{"formula": "Cu3N (210)", "sg": "Pm-3m", "case": "outermost layer Cu2N, subsurface Cu, from the bulk band edges", "xc": "DFT-HSE06", "ionization energy [eV]": 5.03}
{"formula": "Rb4Zr6CCl18 (001)", "sg": "C2/m", "case": "outermost layer Rb2Cl6, subsurface 3 Zr, from the bulk band edges", "xc": "DFT-HSE06", "ionization energy [eV]": 5.20}
{"formula": "alpha-SeO2 (110)", "case": "outermost layer a half layer of O, subsurface Se, from the bulk band edges", "xc": "DFT-HSE06", "ionization energy [eV]": 8.40}
{"formula": "Ca2SiF8 (010)", "sg": "C2/m", "case": "outermost layer 2 F, subsurface Ca2SiF4, from the bulk band edges", "xc": "DFT-HSE06", "ionization energy [eV]": 9.85}
{"formula": "MgZnTe2 (102)", "sg": "I-42d", "case": "outermost layer Te, subsurface Mg2Zn2Te2, from the bulk band edges", "xc": "r2SCAN+rVV10", "ionization energy [eV]": 5.74}
{"formula": "BaIn2(P2O7)2 (010)", "sg": "C2/c", "case": "outermost layer a half layer of O, subsurface a half layer of Ba, 2 P, a half layer of O and 2 O, from the bulk band edges", "xc": "DFT-r2SCAN", "ionization energy [eV]": 6.98}
{"formula": "ZrNF (11-1)", "sg": "P21/c", "case": "outermost layer F, subsurface N, from the bulk band edges", "xc": "DFT-HSE06", "ionization energy [eV]": 6.06}
{"formula": "HfTi2Pt4Sb4", "sg": "I-42m", "case": "(001) surface, ending in half a plane of Pt over Sb, from the bulk band edges", "xc": "DFT-HSE06", "ionization energy [eV]": 4.82}